Computed values

Calculations on the reaction cyclo[C(CHCH)CHCHCHCH]* + O* → cyclo[C(CHC)CHCHCHCH]* + OH* on Ru(0001) with r2SCAN+rVV10//rev-vdW-DF2 (remark: the same calculation in rev-vdW-DF2 missed its lab check) yield an activation barrier with respect to the separately adsorbed reactants of 1.57 eV.